Calculated properties

Formula	Symmetry	System	Method	Remark	Site-projected net spin of p character (PAW sphere) [electrons]
polar orthorhombic hafnium(IV) oxide	No. 29	Mg–Ta defect pair (Mg_Hf–Ta_Hf), charge 0, spin 1/2, about C1 symmetry, nucleus: O with 2 Hf at 1.99 to 2.08 Å and 1 Mg at 2.14 Å, 2.66 Å from the atom with the most spin	HSE06	this charge is never the stable one; the electron may be partly the host's own	0.032